According to DFT-PBEsol, Hf₆CN₅ (space group C2/m) (+1.6% strain along the [100] axis, no transverse cell relaxation) has a density of states within about 0.4 eV of the Fermi energy of 0.255 states/eV per atom.

According to DFT-PBE, Mg₇MnAs₄ (space group P4̄2m) (2 GPa) has a density of states within about 0.4 eV of the Fermi energy of 0.498 states/eV per atom, a spin polarization near EF of -32.13 % and a highest spin magnetic moment among all atomic sites of 3.174 μ_B.